First-principles data

Formula; Symmetry; Case; Method; Remark; Result
Zn₂Hg₂CdSe₅; R3m, no. 160; -; PBEsol; -; formation energy -0.44 eV/atom
MoSTe; R3m, no. 160; (0001)-plane biaxial strain: +2%; HSE06+D3(BJ); -; calculated band gap 0.71 eV
AlGaIn₂N₄; P3m1, no. 156; -; M06-SX; -; calculated smallest direct gap 1.815 eV
ordered NiSn₀.₅Ge₁.₅; Pn3̄m, no. 224; -; MACE-MPA-0 (machine-learned potential); -; "shear modulus (Hill average) 30.01 GPa; Young's modulus (Hill average) 81.97 GPa; highest zone-centre vibration of the computed cell 227.7 cm⁻¹; energy of mixing from NiSn2 and NiGe2 in the Fm-3m structure 31.27 meV/atom; Poisson's ratio (Hill average) 0.366; longitudinal speed of sound in a polycrystal 4.417 km/s"
Al₃InP₃As; Pmm2, no. 25; (001)-plane biaxial strain: -0.75%; HISS; -; calculated smallest direct gap 2.522 eV
SnInCdMgSr; C2, no. 5; -; vdW-DF-cx; doubtful: it includes the strain energy of another functional's geometry; energy of mixing from SrMg2InSn and SrCd2InSn in the I4mm structure -11.98 meV/atom
tetragonal perovskite potassium niobate; -; under uniaxial strain of -4.5% in the [001] direction; optB88-vdW; -; lowest optical phonon at the zone centre (negative if imaginary) -236.8 cm⁻¹
NbTaLi₂O₆; Amm2, no. 38; (001)-plane biaxial strain: +1%; r2SCAN; -; "lowest optical phonon at the zone centre (negative if imaginary) 68.22 cm⁻¹; mean lattice thermal conductivity at 300 K 4.685 W/(m K); mean lattice thermal conductivity at 300 K with a single isotope of each element 4.725 W/(m K)"
Ti2PdSi2; Immm; -; PBEsol; -; bulk modulus 167 GPa
Ta₂Li₂SeS₃; P3m1, no. 156; under uniaxial strain of -1.5% in the [11̄00] direction; PBEsol; without LO-TO splitting; highest zone-center phonon 453 cm-1
In₂NAs; P3m1, no. 156; (101̄0)-plane biaxial strain: +3%; r2SCAN; doubtful; resistivity at 300 K 57.9 μΩ cm
ordered Ti₀.₅Zr₀.₅Cu; P4mm, no. 99; same cell size and shape as HfZrCu₂; MACE-MPA-0 (machine-learned potential); without LO-TO splitting; highest zone-center phonon 223 cm-1